Computed values

α-quartz SiO$_{2}$, defect pair of F incorporated on the O sublattice and a Si-site vacancy (F$_{\mathrm{O}}$–V$_{\mathrm{Si}}$), charge -2, spin 1/2, about C1 symmetry, nucleus: O with 2 Si at 1.61 to 1.65 Å, 2.64 Å from the atom with the most spin
functional: HSE06
remark: HSE06, which gave the structure, may spread the hole too far
p-orbital spin population in the atom's PAW sphere: 0.011 electrons